First-principles data

Q: What does r²SCAN+SOC give for MgWRh2 (space group P4/mmm) ((100) plane strained biaxially by +3%)?
A: The theoretical VBM–CBM gap is 0.00 eV.

Task: estimate the rev-vdW-DF2 result for Sc4PdNi2Cu (space group R-3m) (+4.5% shear, axes [0001] and [1-100]).
Answer: theoretical VBM–CBM gap 0.00 eV